{"compound": "RbY3Hf2O9", "space_group": "P21/m", "method": "PBEsol", "volume [Å³/atom]": 14}